| compound | space group | case | functional | remark | result |
|---|---|---|---|---|---|
| Fe3ZnSb8 | P2/m | Si substituting for Sb (site 2 of 4), 1 in 16 | PBEsol | - | density of states N(E) averaged over approximately E$_{F}$ ± 0.4 eV 0.559 states/eV per atom; spin polarization near E$_{F}$ -8.40 %; total magnetic moment per cell 3.572 μ_B; largest atomic spin magnetic moment 0.774 μ_B |
| Se$_{5}$Sr$_{4}$Y | I4/m, tetragonal | - | HSE06 | - | density of states N(E) averaged over approximately E$_{F}$ ± 0.4 eV 0.243 states/eV per atom |
| Se$_{5}$TeY$_{5}$ | P-1, triclinic | - | LDA | - | density of states N(E) averaged over approximately E$_{F}$ ± 0.4 eV 0.366 states/eV per atom |
| Al8Si | I4/mmm | - | PBEsol | - | density of states N(E) averaged over approximately E$_{F}$ ± 0.4 eV 0.411 states/eV per atom |
| Al$_{2}$NSc$_{6}$ | Fm-3m, cubic | neutral vacancy on the Sc sublattice, cell size N$_{atoms}$ = 36 | optB88-vdW | - | density of states N(E) averaged over approximately E$_{F}$ ± 0.4 eV 0.846 states/eV per atom |
| FeO$_{6}$Sn$_{2}$Zn | R3, rhombohedral | neutral vacancy on the O sublattice (site 1 of 2), cell size N$_{atoms}$ = 40 | BEEF-vdW | - | density of states N(E) averaged over approximately E$_{F}$ ± 0.4 eV 0.221 states/eV per atom; spin polarization near E$_{F}$ -91.95 %; total magnetic moment per cell 16.01 μ_B; largest atomic spin magnetic moment 3.609 μ_B |
| Bi$_{2}$GeLa$_{6}$Te$_{3}$ | C2/m, monoclinic | - | PBEsol | - | density of states N(E) averaged over approximately E$_{F}$ ± 0.4 eV 0.388 states/eV per atom |
| BiPPd$_{4}$ | Cm, monoclinic | - | r2SCAN+SOC | - | density of states N(E) averaged over approximately E$_{F}$ ± 0.4 eV 0.367 states/eV per atom |
| AuPt$_{3}$Sb$_{8}$ | R-3, rhombohedral | - | vdW-DF-cx | - | density of states N(E) averaged over approximately E$_{F}$ ± 0.4 eV 0.317 states/eV per atom |
| TeTi$_{5}$ | Cmmm, orthorhombic | neutral interstitial O, cell size N$_{atoms}$ = 36 | HSEsol | - | density of states N(E) averaged over approximately E$_{F}$ ± 0.4 eV 0.745 states/eV per atom |
| Fe$_{2}$P$_{4}$Sr | I4/mmm, tetragonal | Cu replacing Fe, substituted fraction x = 1/8 | optB88-vdW | doubtful: the average over energy may be far from the value at the Fermi level itself, and can even change the other way | density of states N(E) averaged over approximately E$_{F}$ ± 0.4 eV 0.569 states/eV per atom |
| MoNb$_{5}$Ti$_{2}$ | I4/mmm, tetragonal | W replacing Nb (14-fold site), substituted fraction x = 1/20 | MS0 | - | density of states N(E) averaged over approximately E$_{F}$ ± 0.4 eV 1.387 states/eV per atom |
| hexagonal Si$_{2}$Ta | - | Sb replacing Ta, x_Sb = 11.1% | r2SCAN | - | density of states N(E) averaged over approximately E$_{F}$ ± 0.4 eV 0.291 states/eV per atom |
| MgHfPd2 | P63/mmc | - | HSE06 | - | density of states N(E) averaged over approximately E$_{F}$ ± 0.4 eV 0.493 states/eV per atom |
| B2 FeSi | - | Mn replacing Fe, substituted fraction x = 1/16 | PBEsol | doubtful: the average over energy may be far from the value at the Fermi level itself, and can even change the other way | density of states N(E) averaged over approximately E$_{F}$ ± 0.4 eV 0.257 states/eV per atom |
| Ag2RhCl6 | R-3 | - | LDA | - | density of states N(E) averaged over approximately E$_{F}$ ± 0.4 eV 0.876 states/eV per atom |
| BiMg$_{4}$Pd | C2/c, monoclinic | - | r2SCAN | - | density of states N(E) averaged over approximately E$_{F}$ ± 0.4 eV 0.310 states/eV per atom |
| Fe$_{9}$S$_{8}$ | Fm-3m, cubic | - | PBEsol | doubtful | density of states N(E) averaged over approximately E$_{F}$ ± 0.4 eV 1.018 states/eV per atom; spin polarization near E$_{F}$ -54.38 %; largest atomic spin magnetic moment 1.093 μ_B |
| Sb$_{4}$Sc$_{5}$Se | Immm, orthorhombic | neutral Se-on-Sb antisite (site 1 of 2), cell size N$_{atoms}$ = 30 | r2SCAN+SOC | - | density of states N(E) averaged over approximately E$_{F}$ ± 0.4 eV 0.354 states/eV per atom |
| Au$_{3}$In$_{3}$Sb | R-3, rhombohedral | Cd replacing In, substituted fraction x = 1/12 | PBEsol | doubtful | density of states N(E) averaged over approximately E$_{F}$ ± 0.4 eV 0.354 states/eV per atom |
| LaYPd5Ga2 | P4/mmm | neutral Pd interstitial, 36-atom cell | HSE06 | - | density of states N(E) averaged over approximately E$_{F}$ ± 0.4 eV 0.378 states/eV per atom |
| AlCoHf | P31m, trigonal | Ga replacing Co (9-fold site), substituted fraction x = 1/9 | r2SCAN | - | density of states N(E) averaged over approximately E$_{F}$ ± 0.4 eV 0.584 states/eV per atom |
| FeCo2Ga | Fm-3m | Hf substituting for Ga, 12.5% Hf | optB86b-vdW+SOC | - | density of states N(E) averaged over approximately E$_{F}$ ± 0.4 eV 0.630 states/eV per atom; total magnetic moment per cell 40.29 μ_B; largest atomic spin magnetic moment 2.778 μ_B; highest atom-resolved orbital moment m$_{L}$ in absolute value 0.058 μ_B |
| YZr4N4 | I4/m | - | r2SCAN+D3(BJ) | - | density of states N(E) averaged over approximately E$_{F}$ ± 0.4 eV 0.332 states/eV per atom |
| HfPtTe$_{8}$Zr$_{2}$ | P3m1, trigonal | neutral vacancy on the Zr sublattice (site 2 of 2), cell size N$_{atoms}$ = 36 | r2SCAN+D3(BJ) | doubtful: the cell's symmetry or starting geometry may have kept it from a lower structure | density of states N(E) averaged over approximately E$_{F}$ ± 0.4 eV 0.327 states/eV per atom |
| ordered Hf$_{0.5}$Zr$_{0.5}$Cu$_{3}$ | Pmm2, orthorhombic | Au replacing Cu (site 3 of 4), substituted fraction x = 1/24 | HSE06 | - | density of states N(E) averaged over approximately E$_{F}$ ± 0.4 eV 0.392 states/eV per atom |
| Cu3Au-type InPt$_{3}$ | - | Cu replacing In, substituted fraction x = 1/8 | HSE06 | - | density of states N(E) averaged over approximately E$_{F}$ ± 0.4 eV 0.601 states/eV per atom |
| TaB2 | P-3m1 | Ga substituting for Ta, 1 in 18 | r2SCAN | - | density of states N(E) averaged over approximately E$_{F}$ ± 0.4 eV 0.307 states/eV per atom |
| Al$_{5}$CoCuNi$_{3}$ | P4mm, tetragonal | - | BEEF-vdW | - | density of states N(E) averaged over approximately E$_{F}$ ± 0.4 eV 0.396 states/eV per atom; spin polarization near E$_{F}$ 3.57 %; largest atomic spin magnetic moment 0.478 μ_B |
| Ir$_{4}$NiPd$_{4}$ | Imm2, orthorhombic | - | r2SCAN+rVV10 | - | density of states N(E) averaged over approximately E$_{F}$ ± 0.4 eV 1.367 states/eV per atom; formation energy referenced to the I4/mmm phases of Ir$_{4}$Ni$_{5}$ and Ir$_{4}$Pd$_{5}$ 16.91 meV/atom |
| Nb10Ge7 | P-31m | neutral Nb vacancy (site 3 of 3), 34-atom cell | HSE06 | - | density of states N(E) averaged over approximately E$_{F}$ ± 0.4 eV 0.401 states/eV per atom |
| Ba$_{2}$GeNi | R3m, rhombohedral | neutral vacancy on the Ge sublattice, cell size N$_{atoms}$ = 28 | r2SCAN | - | density of states N(E) averaged over approximately E$_{F}$ ± 0.4 eV 0.858 states/eV per atom |